Calculated properties

HP3-SiS2, (001) biaxial strain, ε = +0.8%; revPBE+D3(BJ) (remark: doubtful: it relaxed to a cell whose proportions differ from the given one's by over 8%); lowest optical phonon at the zone centre (negative if imaginary) 142.0 cm⁻¹
YZr3 [Pm-3m, No. 221]; DFT-PBE; mean Fermi velocity 3.532 10⁵ m/s; shear modulus (Hill average) 27.65 GPa; Young's modulus (Hill average) 73.65 GPa; elastic constant C11 91.53 GPa; elastic constant C12 63.71 GPa; elastic constant C44 43.68 GPa